SevenNet-l3i5 (machine-learned potential) predicts that FeCo3 [R-3m] has an energy of formation of 0.14 eV per atom.

r2SCAN gives TaMoN [P4/nmm] an energy of formation of -0.88 eV per atom.

vdW-DF-cx predicts that ScZrSnC [P-3m1] has an energy of formation of -0.87 eV per atom.

MS-B86bl gives Cu3VSe3Te [R3m] an energy of formation of -0.39 eV per atom.